Calculated properties

Task: estimate the HSE06 result for a neutral O vacancy (next to 2 Ni and 2 Ti) in NiTi2O5 in Cmcm (48-atom cell, from the pure elements) (remark: doubtful: it includes the strain energy of another functional's geometry).
Answer: defect formation enthalpy ΔHf 5.38 eV

Q: What does HSE06 give for TiNb2Ga2 in No. 127?
A: The average DOS within approximately ±0.4 eV of the Fermi level is 0.559 states/eV per atom.

Task: estimate the rigid-ion Morse (force field) result for MgZnGeO4 in No. 74.
Answer: average volume per atom 10.2 Å³/atom

Q: What does HSE06 give for MoAgCl6 in No. 148?
A: The highest spin magnetic moment among all atomic sites is 0.912 μ_B.

Q: What does r2SCAN+D3(BJ) give for a free-standing 2D crystal of FeC6Sn2N6 in No. 147 (layer number N = 1)?
A: The ionization energy is 5.72 eV.

Task: estimate the LDA result for a P dopant on a C site in SrMo2Si2C in No. 123 (1/4 substitution).
Answer: average DOS within approximately ±0.4 eV of the Fermi level 0.537 states/eV per atom

Task: estimate the HSE06 result for a (1 1 0)-oriented surface of HfTiMoPd in No. 99 (4.6-Å-thick slab) (remark: doubtful: it includes the strain energy of another functional's geometry).
Answer: γ_surf 2.09 J m-2

Task: estimate the rVV10 result for SnZnSSe in P3m1.
Answer: electron band mass 0.13 m₀

Q: What does r2SCAN+D4+SOC give for the (010) surface of Cd3S2Te in Fdd2 (19.2 Å film) (remark: doubtful: it includes the strain energy of another functional's geometry)?
A: The γ_surf is 0.42 J m-2.

Q: What does GGA-PBEsol give for an As dopant on a Se site in chalcopyrite AgInSe2 in No. 122 (1/20 substitution) (remark: doubtful)?
A: The cell spin magnetic moment is 0.292 μ_B and the highest spin magnetic moment among all atomic sites is 0.053 μ_B.

Q: What does HSE06 give for Hf3SnO8 in No. 3 (remark: doubtful)?
A: The hole effective mass mh* harmonically averaged over directions is 2.178 m₀.

Task: estimate the SG4 result for CaPt6B2 in No. 191.
Answer: average DOS within approximately ±0.2 eV of the Fermi level 0.306 states/eV per atom

Task: estimate the r²SCAN result for a (1 1 0)-oriented surface of Sc2HfIr3 in No. 123 (8.8-Å-thick slab).
Answer: γ_surf 2.00 J m-2

Task: estimate the r²SCAN result for IrPtGe in No. 216.
Answer: a 5.767 Å

Task: estimate the r2SCAN+SOC result for Lu2Ni2In in No. 127 (remark: doubtful).
Answer: average DOS within approximately ±0.2 eV of the Fermi level 0.579 states/eV per atom

Task: estimate the BEEF-vdW result for a (0 1 0)-oriented surface of Ni2AuAgSn4 in No. 12 (6.1-Å-thick slab).
Answer: work function Φ 4.40 eV

Task: estimate the r2SCAN+D3(BJ) result for Re substituting for Si in orthorhombic SiSe2 in Ibam (1 in 16).
Answer: substitutional energy 2.87 eV

Task: estimate the r2SCAN+D3(BJ) result for a Ti dopant on a Nb site in PdNb2S6 in No. 12 (1/6 substitution).
Answer: average DOS within approximately ±0.4 eV of the Fermi level 0.177 states/eV per atom

Task: estimate the r²SCAN result for a Cd dopant on a Mg site in MgIn7 in No. 225 (1/4 substitution).
Answer: substitutional energy 0.36 eV

Q: What does r²SCAN give for YCoSn in Pnma?
A: The enthalpy of formation is -0.45 eV/atom.

Q: What does GGA-PBEsol give for a (1 0 0)-oriented surface of UPd2Ge2 in No. 139 (8.2-Å-thick slab) (remark: not the ground state; doubtful: the result may have an error that comes from the set-up or the analysis)?
A: The highest spin magnetic moment among all atomic sites is 2.427 μ_B.

Task: estimate the GGA-PBEsol result for a neutral Hf vacancy in HfRu2In in No. 123 (simulation box of 32 atoms).
Answer: average DOS within approximately ±0.4 eV of the Fermi level 0.876 states/eV per atom

Q: What does vdW-DF-cx give for a neutral Ca vacancy (site 2 of 2) in Ca2AgO6I in R3 (30-atom cell)?
A: The cell spin magnetic moment is 1.974 μ_B and the highest spin magnetic moment among all atomic sites is 0.362 μ_B.

Q: What does r2SCAN-L give for TiFeCoGa in No. 216?
A: The average DOS within approximately ±0.2 eV of the Fermi level is 0.161 states/eV per atom and the average Fermi velocity is 2.020 10⁵ m/s.